hexagonal GaN, Si_Ga-Mn_Ga complex, charge 0, spin 5/2, about Cs symmetry, nucleus: Mn with 4 N at 2.07 to 2.13 Å, part of the defect and with the most spin
functional: r2SCAN on HSE06 geometries
net spin within the atom's Voronoi cell: 4.487 electrons

β-Ga2O3 (space group C2/m), Hg_Ga center, charge +1, spin 1, on the Ga site with 6 O at a mean 2.00 Å, about Cs symmetry, nucleus: Hg with 6 O at 2.09 to 2.20 Å, part of the defect and with the most spin
functional: DD-PBE0 on HSE06 geometries
net spin within the atom's Voronoi cell: 0.413 electrons